Calculated properties

1. HfTi4C5 in I4/mmm: HSE density of states within about 0.2 eV of the Fermi level 0.101 states/eV per atom
2. CsCuCoS2 in I-4m2, (100) surface plane, 5.7 Å slab: GGA-PBEsol density of states within about 0.2 eV of the Fermi level 0.552 states/eV per atom, largest spin moment on one atom 1.942 μB